A top Hf atom (originally bonded to 4 O and 3 Cl) carrying 3 NMe2 (the surface has 3 Cl fewer) on chlorinated m-HfO2(-111), Cl areal density 9.2 × 10¹⁴ cm⁻² (1.31 nm² cell) was studied in r2SCAN+rVV10 (remark: includes the strain of a crowded layer), where its atoms-in-molecules (AIM) Bader charge of Hf equals 2.41 e, its total ligand charge from Bader analysis equals -1.62 e, its outward movement of the Hf atom equals 3.92 Å, its length of the shortest bond between Hf and a surface atom equals 2.64 Å and its number of bonds still linking the Hf atom to the surface equals 2.